Calculations on a Ga atom (bonded to 4 O; 3.28 Å from the defect) at an O vacancy holding two H (charge +2; as one H on metal and a hydroxyl; the missing O was bonded to 1 In, 1 Ga and 1 Zn; nearest metals Zn at 1.9 Å, In at 2.1 Å, Ga at 2.7 Å, Zn at 3.4 Å and Zn at 3.4 Å) in amorphous InGaZnO4 of low density (5.53 g/cm³) with r2SCAN (remark: not checked against measurements; a learned potential made the glass; without the cell's charged background, about 0.2 eV higher per unit of positive charge; with the core hole its sign may differ) yield an initial-state Ga 1s binding energy relative to the average for gallium in the defect-free film of -0.05 eV and a Ga 1s binding energy shift without final-state effects, relative to the same atom in the absence of the defect of 0.10 eV.